| crystal | case | method | result |
|---|---|---|---|
| second transition state in the aqueous cleavage of the Si-O bond of Si(CH3)2-O in the ring Si(CH3)2O(SiH2O) (a cluster model of a low-k organosilicate) by HF with H3O⁺ | 3 further explicit waters, etchant at 1 mol/L, its parts already together, associative path; at this point: H transfer | B3LYP-D4/C-PCM | Si-O distance (bond to the leaving group) 1.822 Å; magnitude of the imaginary frequency 467 cm-1 |
| the intermediate in the aqueous cleavage of the Si-O bond of Si(OSiH3)2(O⁻)-OSiH3 (a cluster model of SiO2 in an alkali) by H3PO4 | 3 further explicit waters, etchant at 1 mol/L, associative path; at this point: adduct | B3LYP-D4/C-PCM | Si-O distance (bond to the leaving group) 1.688 Å |
| the fourth intermediate in the aqueous cleavage of the Si-O bond of Si(NH2)3-OSiH3 (a cluster model of silicon oxynitride) by H2PO4⁻ | 3 further explicit waters, etchant at 1 mol/L, associative path; at this point: adduct | B3LYP-D4/C-PCM | Si-O distance (bond to the leaving group) 1.739 Å |
| the second transition state in the aqueous cleavage of the Si-O bond of Si(OSiH3)(OH)2-OH (a cluster model of SiO2) by HF with H3PO4 | 3 further explicit waters, etchant at 1 mol/L, its parts already together, associative path; at this point: H transfer | B3LYP-D4/C-PCM | Si-O distance (bond to the leaving group) 1.723 Å; magnitude of the imaginary frequency 550 cm-1 |
| second transition state of water attack on the SiO$_{2}$ model cluster Si(OH)F$_{2}$-OSiH$_{3}$ in aqueous solution (Si–O cleavage pathway) | no further explicit waters, etchant at 1 mol/L, associative path; at this point: Si-O breaks and H transfer | B3LYP-D4/C-PCM | Si-O distance (bond to the leaving group) 1.868 Å; magnitude of the imaginary frequency 1373 cm-1 |
| first transition state of Si-O bond scission in Si(OSiH$_{3}$)(OH)$_{2}$-OSiH$_{3}$ (cluster model of SiO$_{2}$) by acid hydrolysis with H$_{3}$O⁺ in water | 2 further explicit waters, etchant at 1 mol/L, associative path; at this point: Si-O forms and H transfer | B3LYP-D4/C-PCM | Si-O distance (bond to the leaving group) 1.760 Å; magnitude of the imaginary frequency 309 cm-1; Si-O distance (forming bond) 2.149 Å; angle between the forming bond and the bond to the leaving group 178 degrees |
| first transition state in the aqueous cleavage of the Si-O bond of Si(NH2)2(OH)-OSiH3 (a cluster model of silicon oxynitride) by H3PO4 with H3O⁺ | 3 further explicit waters, etchant at 1 mol/L, its parts already together, associative path; at this point: Si-O forms and H transfer | B3LYP-D4/C-PCM | Si-O distance (bond to the leaving group) 1.610 Å; magnitude of the imaginary frequency 48 cm-1; Si-O distance (forming bond) 2.909 Å; angle between the forming bond and the bond to the leaving group 82 degrees |
| intermediate in the aqueous cleavage of the Si-O bond of Si(OH)2-O in the ring Si(OH)2O(SiH2O)4 (a cluster model of SiO2) by OH⁻ with N(CH3)4⁺ | 3 further explicit waters, etchant at 1 mol/L, its parts already together, associative path; at this point: adduct | B3LYP-D4/C-PCM | Si-O distance (bond to the leaving group) 1.777 Å |